Computed values

compound & space group & functional & result \\
\hline
Li$_{8}$Sb$_{2}$O$_{9}$ & P-1, triclinic & the RPA on the volume (on PBEsol's orbitals) & V$_{0}$ (RPA) 9.63 Å^3/atom \\
Fe$_{3}$PtH & Pm-3m, cubic & r2SCAN meta-GGA & density ρ 11.26 g/cc; energy relative to competing phases 64 meV atom⁻¹; energy of cohesion 4.50 eV per atom; total DOS at the Fermi energy 0.75 per eV per atom \\